formula & symmetry & functional & refractive index at long wavelengths & electronic permittivity & refractive index at 589 nm & birefringence at long wavelengths & birefringence at 589 nm & onset of direct absorption at 1 per μm [eV] \\
\hline
orthorhombic BaEr$_2$Te$_4$ (barium erbium telluride) & #62 & r²SCAN+rVV10 shifted to the HSE06 gap & 2.75 & 7.58 & 3.16 & 0.062 & 0.153 & 2.15 \\
monoclinic Rb$_2$Li$_2$CeS$_4$ (rubidium lithium cerium sulfide) & #12 & r²SCAN+rVV10 shifted to the HSE06 gap & 2.15 & 4.60 & 2.32 & 0.139 & 0.223 & 2.60 \\